Calculated properties

According to B3LYP-D4/C-PCM, the intermediate in the aqueous cleavage of the Si-Si bond of Si(SiH3)(OH)2-SiH3 (a cluster model of silicon) by water (helped by HF) (3 further explicit waters, etchant at 1 mol/L, direct path with no adduct; at this point: with the bond broken and a new group on the center) has a d(Si–Si) for the bond to the leaving group of 4.294 angstrom.
According to B3LYP-D4/C-PCM, the third transition state in the aqueous cleavage of the Si-Si bond of SiH2(OH)-Si(SiH3)2GeH3 (a cluster model of SiGe) by F⁻ (3 further explicit waters, etchant at 1 mol/L, associative path; at this point: H transfer) has a d(Si–Si) for the bond to the leaving group of 4.118 angstrom and a magnitude of the imaginary wavenumber of 1190 cm^-1.
At the B3LYP-D4/C-PCM level, the first transition state in the aqueous oxidation of the Si-Si bond of SiH3-SiH3 (a cluster model of silicon) by H2O2 (3 further explicit waters, etchant at 1 mol/L, multistep oxidation; at this point: Si-O forms and 2 H transfers) shows a d(Si–Si) for the bond to the leaving group of 2.346 angstrom, a magnitude of the imaginary wavenumber of 248 cm^-1, an internuclear distance of the nascent Si–O bond of 2.128 angstrom and a ∠(incoming group···central atom–leaving group) of 90 °.
According to B3LYP-D4/C-PCM, the first transition state in the aqueous cleavage of the Si-Si bond of Si(OH)3-SiH3 (a cluster model of silicon) by water (2 further explicit waters, in pure water, associative path; at this point: Si-O forms and 2 H transfers) has a d(Si–Si) for the bond to the leaving group of 2.368 angstrom, a magnitude of the imaginary wavenumber of 378 cm^-1, an internuclear distance of the nascent Si–O bond of 1.798 angstrom and a ∠(incoming group···central atom–leaving group) of 88 °.
At the B3LYP-D4/C-PCM level, the second transition state in the aqueous cleavage of the Si-Si bond of Si(NH2)3-SiH3 (a cluster model of silicon-rich nitride) by HF (3 further explicit waters, etchant at 1 mol/L, associative path; at this point: 2 H transfers) shows a d(Si–Si) for the bond to the leaving group of 2.360 angstrom and a magnitude of the imaginary wavenumber of 562 cm^-1.
According to B3LYP-D4/C-PCM, the intermediate in the aqueous oxidation of the Si-Si bond of Si(OH)3-SiH3 (a cluster model of silicon) by HO2⁻ (1 further explicit water, etchant at 1 mol/L, multistep oxidation; at this point: adduct) has a d(Si–Si) for the bond to the leaving group of 2.380 angstrom.
At the ωB97X-D3(BJ) level, gas-phase Si2H6 activation by Co(CO)3 through oxidative addition to yield Co(SiH3)2(CO)3 (remark: the bond is only partly broken in the product) shows a Si–Si distance of the broken bond in the product of 2.80 angstrom, a Mayer bond order between the formerly bonded Si atoms in the product of 0.32, a Co-Si distance (shorter new bond in the product) of 2.31 Å, a Co-Si Mayer bond order (shorter new bond in the product) of 0.72, a Co-Si distance (longer new bond in the product) of 2.32 Å and a Co-Si Mayer bond order (longer new bond in the product) of 0.70.
According to B3LYP-D4/C-PCM, the second intermediate in the aqueous cleavage of the Si-Si bond of SiH2(SiH3)-SiH3 (a cluster model of silicon) by HF2⁻ (3 further explicit waters, etchant at 1 mol/L, associative path; at this point: with the bond broken and a new group on the center) has a d(Si–Si) for the bond to the leaving group of 3.997 angstrom, an internuclear separation R(Si–F) of the new bond of 1.663 angstrom and an angle subtended at the central atom by the added group and the leaving group of 91 °.
At the B3LYP-D4/C-PCM level, the second transition state in the aqueous oxidation of the Si-Si bond of SiF-Si under the dimer of a nine-atom cage cut from Si(100) and capped with H (a cluster model of silicon) by peracetic acid (3 further explicit waters, etchant at 1 mol/L, multistep oxidation; at this point: Si-O forms, Si-Si breaks, O-O breaks and H transfer) shows a d(Si–Si) for the bond to the leaving group of 2.438 angstrom and a magnitude of the imaginary wavenumber of 126 cm^-1.
At the B3LYP-D4/C-PCM level, the intermediate in the aqueous cleavage of the Si-Si bond of Si(SiH3)(OH)2-SiH3 (a cluster model of silicon) by HF (3 further explicit waters, etchant at 1 mol/L, associative path; at this point: adduct) shows a d(Si–Si) for the bond to the leaving group of 2.356 angstrom, an internuclear separation R(Si–F) of the new bond of 1.793 angstrom and an angle subtended at the central atom by the added group and the leaving group of 86 °.
At the B3LYP-D4/C-PCM level, the first transition state in the aqueous cleavage of the Si-Si bond of SiH3-SiH3 (a cluster model of silicon) by water (3 further explicit waters, in pure water, direct path with no adduct; at this point: Si-O forms, Si-Si breaks and 2 H transfers) shows a d(Si–Si) for the bond to the leaving group of 2.935 angstrom, a magnitude of the imaginary wavenumber of 71 cm^-1, an internuclear distance of the nascent Si–O bond of 1.741 angstrom and a ∠(incoming group···central atom–leaving group) of 174 °.
According to B3LYP-D4/C-PCM, the third transition state in the aqueous cleavage of the Si-Si bond of Si(BH3⁻)(SiH3)(OH)-SiH3 (a cluster model of silicon with boron) by OH⁻ (3 further explicit waters, etchant at 1 mol/L, associative path; at this point: H transfer) (remark: continuum solvation is poor at so high a charge) has a d(Si–Si) for the bond to the leaving group of 4.121 angstrom and a magnitude of the imaginary wavenumber of 1171 cm^-1.
At the B3LYP-D4/C-PCM level, the second transition state in the aqueous oxidation of the Si-Si bond of SiH2-Si on an edge of a ten-atom cage cut from silicon and capped with H, as on a (100) face (a cluster model of silicon) by HO2⁻ (3 further explicit waters, etchant at 1 mol/L, multistep oxidation; at this point: Si-O forms, Si-Si breaks and O-O breaks) shows a d(Si–Si) for the bond to the leaving group of 2.530 angstrom and a magnitude of the imaginary wavenumber of 375 cm^-1.
At the B3LYP-D4/C-PCM level, the first transition state in the aqueous oxidation of the Si-Si bond of Si(SiH3)2(OH)-SiH3 (a cluster model of silicon) by HO2⁻ (6 further explicit waters, etchant at 1 mol/L, multistep oxidation; at this point: Si-O forms) shows a d(Si–Si) for the bond to the leaving group of 2.350 angstrom, a magnitude of the imaginary wavenumber of 99 cm^-1, an internuclear distance of the nascent Si–O bond of 2.285 angstrom and a ∠(incoming group···central atom–leaving group) of 82 °.
At the B3LYP-D4/C-PCM level, the intermediate in the aqueous cleavage of the Si-Si bond of Si(OH)-Si under the dimer of a nine-atom cage cut from Si(100) and capped with H (a cluster model of silicon) by water (3 further explicit waters, in pure water, direct path with no adduct; at this point: with the bond broken and a new group on the center) shows a d(Si–Si) for the bond to the leaving group of 4.075 angstrom.
According to B3LYP-D4/C-PCM, the intermediate in the aqueous cleavage of the Si-Si bond of Si(SiH3)2(OH)-SiH3 (a cluster model of silicon) by NH3 (3 further explicit waters, etchant at 1 mol/L, direct path with no adduct; at this point: with the bond broken and a new group on the center) has a d(Si–Si) for the bond to the leaving group of 4.002 angstrom, an internuclear separation R(Si–N) of the new bond of 1.853 angstrom and an angle subtended at the central atom by the added group and the leaving group of 98 °.
According to B3LYP-D4/C-PCM, the intermediate in the aqueous oxidation of the Si-Si bond of SiH2(OH)-SiH2PH2 (a cluster model of phosphorus-doped silicon) by peracetic acid (3 further explicit waters, etchant at 1 mol/L, multistep oxidation; at this point: adduct) has a d(Si–Si) for the bond to the leaving group of 2.374 angstrom.
At the ωB97X-D3(BJ) level, gaseous Si(SiH3)F3⁻ (doublet, anion of: trifluoro(silyl)silane) (remark: the ion is at best metastable) shows a Si–Si distance of 2.436 angstrom, a shortest Si–F bond length (central atom to ligand) of 1.639 angstrom, a maximum Si–F distance (central atom to ligand) of 1.661 angstrom, a smallest F-Si-F angle (at the central atom) of 97 degrees, a largest F-Si-F angle (at the central atom) of 103 degrees and a smallest F-Si-Si angle (at the central atom) of 102 degrees.
At the B3LYP-D4/C-PCM level, the second transition state in the aqueous cleavage of the Si-Si bond of Si(SiH3)2(OH)-SiH3 (a cluster model of silicon) by water (helped by F⁻) (3 further explicit waters, etchant at 1 mol/L, direct path with no adduct; at this point: H transfer) shows a d(Si–Si) for the bond to the leaving group of 4.065 angstrom and a magnitude of the imaginary wavenumber of 1034 cm^-1.
According to B3LYP-D4/C-PCM, the intermediate in the aqueous cleavage of the Si-Si bond of SiH3-SiH3 (a cluster model of silicon) by HF2⁻ with NH4⁺ (3 further explicit waters, etchant at 1 mol/L, its parts already together, associative path; at this point: adduct) has a d(Si–Si) for the bond to the leaving group of 2.442 angstrom, an internuclear separation R(Si–F) of the new bond of 1.918 angstrom and an angle subtended at the central atom by the added group and the leaving group of 178 °.
According to B3LYP-D4/C-PCM, the third transition state in the aqueous oxidation of the Si-Si bond of Si(OH)3-SiH3 (a cluster model of silicon) by H2O2 (2 further explicit waters, etchant at 1 mol/L, multistep oxidation; at this point: Si-O forms, Si-Si breaks, O-O breaks and H transfer) has a d(Si–Si) for the bond to the leaving group of 2.462 angstrom and a magnitude of the imaginary wavenumber of 442 cm^-1.
At the B3LYP-D4/C-PCM level, the intermediate in the aqueous cleavage of the Si-Si bond of Si(AsH2)(SiH3)(OH)-SiH3 (a cluster model of silicon with arsenic) by F⁻ (3 further explicit waters, etchant at 1 mol/L, associative path; at this point: adduct) shows a d(Si–Si) for the bond to the leaving group of 2.352 angstrom, an internuclear separation R(Si–F) of the new bond of 1.800 angstrom and an angle subtended at the central atom by the added group and the leaving group of 93 °.
At the B3LYP-D4/C-PCM level, the first transition state in the aqueous cleavage of the Si-Si bond of Si(SiH3)F2-SiH3 (a cluster model of silicon) by HF with HCl (3 further explicit waters, etchant at 1 mol/L, its parts already together, associative path; at this point: Si-F forms and H transfer) shows a d(Si–Si) for the bond to the leaving group of 2.343 angstrom, a magnitude of the imaginary wavenumber of 156 cm^-1, an internuclear distance of the nascent Si–F bond of 2.323 angstrom and a ∠(incoming group···central atom–leaving group) of 77 °.
At the B3LYP-D4/C-PCM level, the third transition state in the aqueous oxidation of the Si-Si bond of Si(OH)-Si at a corner of a ten-atom cage cut from silicon and capped with H, as on a (111) face (a cluster model of silicon) by H2O2 (3 further explicit waters, etchant at 1 mol/L, multistep oxidation; at this point: Si-O forms, Si-Si breaks, O-O breaks and 2 H transfers) shows a d(Si–Si) for the bond to the leaving group of 2.485 angstrom and a magnitude of the imaginary wavenumber of 191 cm^-1.